SevenNet-0 (machine-learned potential) run on CuHg2InSe4 in I-4, -0.5% biaxial strain in the (001) plane (remark: without LO-TO splitting) finished: highest Γ-point phonon frequency = 192 cm⁻¹
r2SCAN meta-GGA run on RbSnScF6 in P1 (remark: doubtful; without LO-TO splitting) finished: highest Γ-point phonon frequency = 571 cm⁻¹